- InBa (space group Cmcm): r2SCAN computed band gap 0.00 eV
- C10H13ClN6O3 (space group P-1): r2SCAN+rVV10 nearest neighbours (H–Cl) 2.12 Å
- AlHf₃B₈ (space group P6/mmm): r2SCAN permittivity at 633 nm (ε1) 4.2, permittivity at 633 nm (ε2) 19
- In₃Tl₂Br₅ (space group C2/m): r2SCAN+rVV10 distance to the next valence band 0.82 eV
- SnGa₂Au₂Ba (space group P3̄m1): r2SCAN absorption of a small sphere in water (400 to 700 nm) 14 μm²/μm³, absorption of a small sphere in water (700 to 1350 nm) 3.1 μm²/μm³
- CaMgZnAl (space group F-43m): r2SCAN interband ε2 (3 eV) 13, interband ε2 (5 eV) 3.2
- C36H36Fe2O2S2Sn (space group P1): r2SCAN+rVV10 mean Bader charge (Fe) 0.84 e, mean Bader charge (Sn) 1.71 e, mean Bader charge (H) 0.06 e, mean Bader charge (C) -0.16 e, mean Bader charge (O) -1.33 e, mean Bader charge (S) 1.35 e
- Li2TlInTe4 (space group I-4): r2SCAN+rVV10 energy of formation -0.63 eV/atom